DFT results

According to HSE06, Pd on Al's site in wurtzite AlN (P63mc) (net spin 2 μB at charge +1 and 3 μB at charge 0) (remark: such values missed their lab check) has a PL FWHM (0 K, electron capture, initial charge +1) of 0.48 eV.